Calculated properties

RPBE on r2SCAN geometries gives vacancy-mediated migration of Cd in hexagonal TaB2 (tantalum diboride) [No. 191] (on the Ta sublattice, in a pair with one Ta vacancy) (remark: the same calculation in r2SCAN missed its lab check; a structure wasn't relaxed in its final electronic state) an E_a for diffusion at constant c_v of 5.74 eV.

r2SCAN predicts that an Al-for-Si substitution adjacent to a B-for-Si substitution in 4H-silicon carbide [No. 186] (lowest formation energy configuration for each q) (remark: not checked against measurements) has a lowest eigenvalue of the elastic dipole tensor in charge state -1, with the Fermi level at the VBM (positive for lattice expansion) of -2.9 eV, a middle of the three eigenvalues of the elastic dipole P, charge state q = -1, Fermi level pinned at the VBM, P > 0 for expansion of -1.1 eV and a P_1 in the -1 charge state for E_F = E_v (elastic dipole principal values ordered P_1 ≥ P_2 ≥ P_3, positive for dilatation of the crystal) of 3.5 eV.

RPBE-D3//r2SCAN+rVV10 predicts that O3 on fluorinated tetragonal (anatase) TiO2(001) with terminal F at 4.7 nm⁻² (molecular adsorbate, areal density 0.78 nm⁻²) (remark: not checked against measurements; the real surface's reconstruction is left out) has an adsorption energy (negative if bound) of -0.11 eV.

PBEsol predicts that the band of the rock of CH3 bonded to C (mixed with the C-C stretch of CH3 bonded to C; rock of CH3 bonded to N; the lower in wavenumber of 2 such; 3 modes per cell) at the reacting site after the step Hf(NEtMe)4 → Hf(NEtMe)3* + NEtMe* on unpassivated Si(100) reconstructed into asymmetric dimers with p(2×2) periodicity (1.2 nm² surface cell) (remark: the product may have lower forms) has an ω_harm (intensity-weighted mean) of 1059 cm^-1.